Formula	Space group	System	Functional	Remark	Substitution energy [eV]
B11 TiAu	P4/nmm	Bi substituting for Ti, 1 in 16	PET-MAD-S 1.6 (machine-learned potential)	-	2.13
Ta2Si	No. 140	Pt-on-Si substitution, 1 of 8 replaced	PET-MAD-S 1.6 (machine-learned potential)	-	0.60
SrAu6Ga4	No. 187	Cd-on-Ga substitution (9-fold site), 1 of 12 replaced	MACE-MPA-0 (machine-learned potential)	-	0.27
ordered Ga0.875Al0.125P0.375As0.625	No. 8	Bi-on-As substitution (site 4 of 5), 1 of 10 replaced	PBEsol	-	1.31
AgAlGeSe4	No. 82	Br-on-Se substitution, 1 of 20 replaced	HSE06	-	0.53
WP2	No. 36	Ca-on-W substitution, 1 of 12 replaced	PBEsol	-	1.70
Ti2Al2Hf2C5	R-3m	B substituting for C (5-fold site), 1 in 15	MACE-MPA-0 (machine-learned potential)	-	2.00
Zn3Mo2O9	No. 11	Cd-on-Mo substitution (site 2 of 2), 1 of 4 replaced	r²SCAN	-	11.45
MoAl4	No. 8	Zn-on-Al substitution (site 1 of 7), 1 of 24 replaced	PBEsol	-	0.93
TiNb3Co8	No. 156	Zr-on-Nb substitution (next to 12 Co and 4 Nb), 1 of 9 replaced	MACE-MPA-0 (machine-learned potential)	-	-0.36
PbZr3O7	No. 11	N-on-O substitution (site 6 of 7), 1 of 28 replaced	r²SCAN	-	5.58
Sr2SnO4	No. 138	Se-on-O substitution (site 2 of 3), 1 of 16 replaced	r2SCAN+rVV10	-	5.36
ordered AlP0.5As0.5	No. 1	S-on-As substitution (site 4 of 4), 1 of 8 replaced	LDA	doubtful: it includes the strain energy of another functional's geometry	-0.13
inverse perovskite Sm3InN	-	P-on-N substitution, 1 of 8 replaced	PBEsol	-	1.49
Mg2YPd5	No. 139	Cd-on-Mg substitution, 1 of 8 replaced	r2SCAN+SOC	doubtful: it includes the strain energy of another functional's geometry	0.55
Cd5ZnS5Te	P3m1	Ga substituting for Cd (site 1 of 5), 1 in 20	SCAN+rVV10	doubtful: it includes the strain energy of another functional's geometry	1.04